When the elementary step N2H4* + Cl* → NH2NH* + HCl* on β-Mo2N(001) with mixed Mo/N termination is calculated with harmonic transition-state theory on rev-vdW-DF2 (remark: this method missed its lab check on barriers; a lower minimum lies just before the saddle; no saddle, and the path may rise further), the log10 of the forward rate constant in s⁻¹ (200 °C, per site at unit coverages) is -0.9, the log10 of the forward rate constant in s⁻¹ (300 °C, per site at unit coverages) is 1.8 and the log10 of the forward rate constant in s⁻¹ (400 °C, per site at unit coverages) is 3.6. When the reaction CHNH* → HCN* + H* on Co(0001) is calculated with rev-vdW-DF2 (remark: not checked against measurements), the reaction energy (each species adsorbed separately) is -0.36 eV. We ran LAK on r2SCAN geometries on an O atom (bonded to 4 In; 3.01 Å from the defect) at an O vacancy holding one H (charge -1; as H on metal; the missing O was bonded to 3 In; nearest metals In at 1.4 Å, In at 1.9 Å, In at 2.3 Å, In at 3.1 Å and In at 3.8 Å) in non-crystalline In2O3 (remark: such values missed their lab check; a learned potential made the glass; metals trap two of the electrons, and in HSE06 such forms are almost never as stable as charge +1) and found that its quadrupole coupling C_Q of ¹⁷O is -1.02 MHz. We ran r²SCAN on Mn on Ta's site next to a vacancy of Ta in Ta in Im-3m (in the lowest form on its migration path) (remark: the same calculation in PBEsol missed its lab check) and found that its relaxation volume is -16.0 Å³. We ran DFT-LDA on the polar o-phase of ZrO2 (space group Pca2_1) doped with Nb at 12.5% of cation sites and charge-balanced by vacancies on 3.12% of cation sites (σ = 0, single SQS configuration, Zr27Nb4O64) (remark: not checked against measurements) and found that its lattice constant a is 5.202 Å, its lattice constant b is 4.988 Å and its lattice constant c is 5.016 Å. We ran r2SCAN+rVV10 on the etch step *RuO + *O → RuO2(g) (the Ru is an adatom, and takes O from the terrace) on (0001) surface of ruthenium carrying 4.0 O per nm² on the terrace (1.01 nm² surface cell) and found that its Ru-O distance at the transition state (a bond that the reaction forms) is 2.50 Å, its Ru-O distance at the transition state (a bond that the reaction breaks, shortest of 3) is 2.01 Å, its Ru-O distance at the transition state (a bond that the reaction breaks, longest of 3) is 2.10 Å and its lower bound on the transition state's imaginary frequency is 197 cm-1. We ran transition-state theory on r2SCAN+rVV10 on the reaction [C4H9S]* + MoO2Cl2 → Cl* + [C4H9S]MoO2Cl at a full inhibitor layer of butanethiol (bound by BuSH + OH* → C4H9S* + H2O; 3.3 per nm²), less one molecule per cell, on amorphous HfO2 with 6.7 OH per nm² (1.19 nm² cell, gas at 10 Pa) (remark: not checked against measurements; from a constrained structure, not a true saddle; one patch of a glass that a learned potential made; the constraint may raise the top; with estimated vibrations) and found that its log10 of the net rate per site in s⁻¹, ignoring competing reactions (250 °C) is 4.1, its log10 of the net rate per site in s⁻¹, ignoring competing reactions (400 °C) is 4.1 and its log10 of the net rate per site in s⁻¹, ignoring competing reactions (550 °C) is 3.8. We ran PBEsol + Boltzmann transport on Pd/Si-terminated Fe2P-type Pd2Si(0001) with one adsorbed C atom per cell (cut with its top layer 1.75 Å above the next (Pd/Si) layer, termination variant 1, 145 Å² surface cell) (remark: the same calculation in r2SCAN missed its lab check on pure metals) and found that its diffuseness 1 - p of electron scattering (share of drift momentum lost, 0 if specular) is 0.638, its added resistivity times thickness per surface of a thick film is 33.06 μΩ cm nm, its diffuse-scattering cross-section per defect is 83.7 Å² and its rise in resistivity times thickness over the clean surface's, scaled to one defect per nm² is 43.35 μΩ cm nm.